Calculated properties

Within r²SCAN, orthorhombic S3 Sc4 Se1 [#65] is found to have a density ρ of 4.01 g/cm3, an E<sub>hull</sub> (compound itself excluded from the hull) of 32 meV/atom, an E<sub>coh</sub> of 5.48 eV/atom and a density of states at the Fermi energy of 0.46 per eV per atom.